DFT results

Compound	Symmetry	Theory	Plasma energy ħω_p [eV]	rms Fermi velocity ⟨v_F²⟩^(1/2) [×10⁵ m/s]	ρ_0λ product [×10⁻¹⁶ Ω m²]	Lowest Drude plasma frequency [eV]	Largest intraband plasma frequency [eV]	ρλ product along the best axis [×10⁻¹⁶ Ω m²]
Tl3Mn2VTe6	C2/m	r2SCAN+rVV10	2.30	3.85	40.2	2.14	2.53	34.0
Ca2Cu3GaAl4	P-4m2	DFT-r2SCAN	5.68	7.43	11.6	4.61	6.15	9.84
NiAl2	I4/mmm	DFT-r2SCAN	6.50	8.05	9.66	5.45	6.97	8.35
Ca2Zn3Ga	Cm	DFT-r2SCAN	4.17	6.16	19.2	3.12	4.80	14.6
MgIn2As2	P63/mmc	DFT-r2SCAN	1.84	6.65	100	1.54	2.33	62.8
Ni3PtGa4	R3	DFT-r2SCAN	3.10	4.06	21.6	3.08	3.14	21.2
YPd3Au4	I4/mmm	DFT-r2SCAN	3.72	4.22	17.0	3.12	3.99	14.7
AgAu3	I4/mmm	DFT-r2SCAN	8.33	13.3	9.59	8.20	8.59	9.00